First-principles data

Q: What does HSE06 give for interstitial Ag in Si2N2O [Cmc21] (in the lowest form on its migration path) (remark: not checked against measurements)?
A: The lowest eigenvalue of the elastic dipole tensor in charge state +1, with the Fermi level at the VBM (positive for lattice expansion) is 0.1 eV, the intermediate principal value of the force dipole tensor (elastic dipole, positive for dilation of the crystal) in the +1 charge state, EF at the valence band top is 0.6 eV and the largest elastic dipole eigenvalue at charge +1, Fermi energy at the valence-band maximum (positive if the lattice expands) is 2.6 eV.